[PBEsol on HSE06 geometries] wurtzite GaN (P63mc), Be on Ga's site next to Fe on Ga's site, charge 0, spin 3, about C1 symmetry, nucleus: Ga with 4 N at 1.94 to 1.96 Å, 3.22 Å from the atom with the most spin (remark: a state with opposed spins is lower; not HSE06's ground state; not a gapped ground state in this method; the isotropic part lacks core polarization): ⁶⁹Ga isotropic hyperfine coupling = 9.27 MHz, ⁶⁹Ga anisotropic hyperfine parameter b (A∥ = a + 2b) = 1.01 MHz